First-principles data

KReF6 (R-3m) / GGA-PBEsol / cell volume per atom 15.5 Å³/atom
Ni3Pt (P6_3/mmc) / HSE / density of states N(E) averaged over approximately EF ± 0.4 eV 0.432 states/eV per atom / spin polarization near the Fermi level -55.26 % / largest on-site spin moment 1.127 μB
V5Sn(100) surface (Cmmm), 4.3 Å film / GGA-PBEsol / E_vac − EF 4.74 eV
Na2LiIrCl6 (R3), neutral native Na interstitial (Na(i)), 40-atom cell / optB86b-vdW+U / total spin magnetic moment of the cell 0.996 μB / largest on-site spin moment 0.213 μB
ordered TiW0.5Mo0.5Se4 (Imm2), Sb replacing Se (SbSe) (site 3 of 4), 1 in 16 / r²SCAN (remark: doubtful: it includes the strain energy of another functional's geometry) / substitution energy E_sub 2.15 eV
ScPdIn2(110) surface (C2/m), 11.2 Å film / AM05 (remark: doubtful: it includes the strain energy of another functional's geometry) / surface formation energy 1.15 J/m^2
scheelite-type BaWO4 (I41/a), Zr substituting for Ba, 1 in 4 / HSE / substitution energy E_sub 5.03 eV
Na2LaYSe4 (P2/m), Sb replacing Se (SbSe) (next to 1 La, 3 Na and 2 Y), 1 in 16 / MS1 / computed widest DOS gap near the Fermi level EF 1.232 eV / computed energy gap between occupied and unoccupied states 0.164 eV